Formula & System & Theory & Remark & Result \\
\hline
AcOH-assisted H₂O cleavage of the Si-N bond of Si(NHSiH3)2F-NHSiH3 in water (Si₃N₄ cluster model) & with 3 extra explicit water molecules and 1 M etchant, via an associative route & PBE0-D3(BJ)/SMD//B3LYP-D4 & this method missed its lab check; the change with temperature is unreliable; ωB97M-V's Si-N barriers are far below those from measured etch rates & common logarithm of the transition-state theory (TST) rate per bond per second in 1 molar etchant at 80 °C 4.5 \\
tetragonal (P42/nmc) Hf0.5Zr0.5O2 with Li on 6.25% of the cation sites and compensating vacancies on 4.69% of the O sites & stress-free, one quasi-random Hf15Zr15Li2O61 cell & DFT (r2SCAN) & the same calculation in r2SCAN+rVV10 missed its lab check; the polar phase is strongly distorted; the tetragonal cell is distorted, and is tetragonal only on average; nearer to cubic than to tetragonal & energy relative to the polar orthorhombic Pca2_1 phase -28.1 meV per formula unit \\